DFT results

Crystal & Space group & System & Functional & Remark & Result \\
\hline
shorted capacitor of wurtzite Al0.67Sc0.33N (0001) on Pt(111) and under Al(111) & - & 8 cation planes thick, ordered alloy with zigzag chains of the rarer cation, fcc Pt and fcc Al strained to fit the film, abrupt single-domain model, at the top electrode & r2SCAN+rVV10 & this method missed its lab check; an electrode reconstructed; includes any change in the interface's bonding & electron barrier with polarization pointing away from the electrode minus that with it pointing toward the electrode 0.05 eV; n-type SBH difference between polarization states (away from minus toward the electrode, scaled to large film thickness) 0.05 eV; effective electrode screening length (λ$_{eff}$) 0.002 angstrom \\
the aqueous cleavage of the Si-O bond of Si(CH2SiH3)(OH)2-OSiH3 (a cluster model of a low-k film or a silane's monolayer) by OH⁻ & - & 3 further explicit waters, etchant at 1 mol/L, associative path & r2SCAN-D4/SMD//B3LYP-D4 & this method missed its lab check & ΔG‡ at 25 °C (maximum rise in G from the reactants or any prior minimum) 63.9 kJ/mol; log10 of the pseudo-first-order Eyring rate constant per bond in s⁻¹ at 25 °C and 1 mol/L etchant 1.6 \\
W-decorated Mo(110)–bcc Ta(110) coincidence interface & - & 0.63 nm² of interface per solute atom, supercell with 9:8 surface cells, rotation angle 19.5°, in-plane strains in Ta of 1.1% and 1.1% & RPBE & the same calculation in r2SCAN missed its lab check; an idealized interface, with no sites tried inside the Ta; an atom of the conductor has entered the other material & effect of solute on work of separation, per solute atom, Rice-Wang (positive = cohesion-enhancing, negative = embrittling), Ta-side fracture surface carrying the solute 1.71 eV \\
AsH$_3$/α-quartz SiO$_2$(0001), geminal silanol density 9.7 nm⁻² & - & undissociated, 0.70 molecules/nm² & r2SCAN+rVV10 & - & q$_{ads}$ (Bader, net) 0.03 e; ΔE$_{vac}$ on adsorption -0.08 eV \\
an adatom of Li on free-standing monolayer h-BN & - & - & dielectric-dependent range-separated hybrid r2SCAN & such values missed their lab check & (1+/0) charge transition level above the VBM 4.44 eV; absolute (+1/0) transition level (vacuum level = 0) -3.40 eV \\
gaseous Zr(OMe)2 & - & name: dimethoxozirconium & B2GP-PLYP-D3(BJ)//ωB97X-D3(BJ) & a ground state's spin is unsure & E$_{el}$(S = 1) − E$_{el}$(S = 0) 0.01 eV \\
dissociation step *Mo(C$_2$H$_4$)Cl$_3$ → *MoCl$_3$ + *C$_2$H$_4$ on the (110) facet of Mo & - & - & harmonic transition-state theory on rev-vdW-DF2 & this method missed its lab check on barriers; further bonds break past the saddle & log10 of the forward rate constant in s⁻¹ at 200 °C 6.6; log10 of the forward rate constant in s⁻¹ at 300 °C 7.7; log10 of the forward rate constant in s⁻¹ at 400 °C 8.5; log10 of the reverse rate coefficient in s⁻¹ per surface site at 300 °C, for unit coverages of the reacting species 12.0 \\
loss of one H atom from adsorbed HN(CH$_3$)$_2$ to the W(110) surface, leaving CH$_3$NHCH$_2$* and H* & - & - & optB88-vdW//rev-vdW-DF2 & the same calculation in rev-vdW-DF2 missed its lab check & activation energy from the adsorbed reactant 0.69 eV; transition-state energy relative to the gas-phase reactant -0.74 eV \\
body-centered cubic niobium & - & Nb-vacancy-assisted migration of Nb-site Re, path: the lowest for long-range travel & RPBE & - & diffusion energy barrier 1.75 eV \\
adsorbate-free Rh (111) facet & - & Cl atom (bonded to Si) of intact adsorbed SiCl4, surface coverage 1.01 nm⁻² & r2SCAN+rVV10 & at best metastable, as a reacted form is lower & bond length d(Cl-Si) 2.02 angstrom; height along the surface normal, measured from the adsorbate-free slab's topmost heavy atom 5.5 angstrom \\
gas-phase abstraction Ru(CH2CHCHCH2)(PhEt) + OH → Ru(cyclo[C(CHCH3)CHCHCHCHCH])(CH2CHCHCH2) + H2O & - & PhEt: ethylbenzene & PBE0-D3(BJ)//ωB97X-D3(BJ) & the same calculation in ωB97M-V missed its lab check on activation energies & enthalpy of activation at 298 K (doublet pathway, from separated reactants) -66.8 kJ/mol \\
cubic ScAl & Pm$\bar{3}$m & Al on Sc's site paired with one Sc vacancy & RPBE & the same calculation in r2SCAN missed its lab check on diffusion in compounds & E$_f$,eff (300 °C, stoichiometric composition) 1.44 eV \\
pyrrole adsorbed on hydroxylated monoclinic ZrO2(-111), with 4.5 bridging OH per nm² & - & coverage 0.75 per nm², intact & r2SCAN+rVV10 & not checked against measurements & adsorption energy (negative if bound) -1.00 eV \\
reaction Rh(C$_2$H$_5$)(PF$_3$)$_2$* + H* → Rh(PF$_3$)$_2$* + C$_2$H$_6$* on the Al/Rh-terminated RhAl(110) surface & - & - & harmonic transition-state theory on r2SCAN+rVV10//rev-vdW-DF2 & the same calculation in rev-vdW-DF2 missed its lab check on barriers & lg(k$_f$/s⁻¹) at 200 °C, site-normalised, unit coverages 8.0; lg(k$_f$/s⁻¹) at 300 °C, site-normalised, unit coverages 8.9; lg(k$_f$/s⁻¹) at 400 °C, site-normalised, unit coverages 9.5; log10 of the reverse rate coefficient in s⁻¹ per surface site at 300 °C, for unit coverages of the reacting species 2.5 \\
loss of F⁻ from CF$_3$NF$_2$ on gas-phase electron attachment to leave neutral NF$_2$CF$_2$ & - & parent molecule: pentafluoromethylamine & r2SCAN-D4//ωB97X-D3(BJ) & not checked against measurements & thermochemical onset at 0 K 1.94 eV \\
gas-phase dissociative electron attachment e⁻ + acnac → CH3CCHC(O)CH3⁻ + NMe & - & parent molecule: the neutral radical of the 4-methylamino-3-penten-2-onato ligand & CCSD(T)//ωB97X-D3(BJ) & not checked against measurements & thermochemical onset at 0 K 2.57 eV \\
Si-rich antiphase boundary on (1 1 1) with displacement vector 1/2[1 0 0] in fluorite CoSi2 & - & - & r2SCAN & not checked against measurements & antiphase domain boundary energy at the elemental silicon chemical potential 0.551 J m-2 \\
C40 TaSi2(0001) with a flat, clean surface & - & primitive surface cell & r2SCAN + Boltzmann transport & this method missed its lab check on pure metals & 1 - p (0 for a specular surface) 0.124; Δρ·d per surface, thick-film limit, averaged over current directions 3.30 μΩ cm nm; thick-film resistivity increase times thickness per surface for current along the lower-resistivity of two perpendicular in-plane axes 3.05 μΩ cm nm; contribution of one surface to (ρ$_{film}$ − ρ$_{bulk}$)·t at large thickness t, along the higher-resistivity of two orthogonal in-plane transport directions 3.54 μΩ cm nm; diffuse scattering fraction 1 - p before relaxation (0 for specular scattering) 0.113; resistivity increase due to surface scattering times film thickness, per surface, for thick films with specularity set to zero 26.53 μΩ cm nm \\
the gas-phase dissociation CrF⁻ → Cr + F⁻ & - & - & ωB97M-V//ωB97X-D3(BJ) & not checked against measurements & dissociation energy at 0 K 2.55 eV \\
loss of one Mo atom from Mo(CO) to give CO in the gas phase & - & - & PBE0-D3(BJ)//ωB97X-D3(BJ) & not checked against measurements & bond dissociation energy at 0 K 0.57 eV \\
In$_2$O$_3$ in the amorphous state & - & In atom (bonded to 6 O; 3.54 Å from the defect) at interstitial H (charge +1; as a hydroxyl; nearest metals In at 2.6 Å, In at 2.6 Å, In at 2.6 Å, In at 3.1 Å and In at 3.5 Å) & HSE06 on r2SCAN geometries & such values missed their lab check, which had only other elements; a learned potential made the glass & ¹¹⁵In quadrupolar coupling constant C_Q 141 MHz \\
interstitial vanadium inside the layer in free-standing monolayer 2H-MoSe2 & - & - & r2SCAN+rVV10 & not checked against measurements & binding energy of the free neutral atom to the sheet (positive if bound) 2.29 eV \\
BaTiO$_3$ perovskite with 2 Ga on Ti sites and 1 oxygen vacancy per 8 f.u. & - & most stable of the configurations tested, unstressed P4mm structure & HSE06 on r2SCAN+rVV10 geometries & not checked against measurements & theoretical energy gap 3.69 eV \\
protolysis reaction Al(CH$_3$)$_3$(g) + CH$_3$CH(CH$_3$)OH(g) → Al(CH$_3$CH(CH$_3$)O)(CH$_3$)$_2$(g) + CH$_4$(g) & - & - & PW6B95-D3(BJ)//ωB97X-D3(BJ) & - & ΔH of reaction at 298 K -148.8 kJ/mol \\